First-principles data

Hf4CuP (101) [P4/mcc, no. 124] (thickness t = 6.0 Å) was studied in HSE06, where its workfunction equals 3.6 eV.
CrIr (11-20) [P-6m2, no. 187] (thickness t = 4.0 Å) was studied in PBEsol, where its workfunction equals 4.9 eV.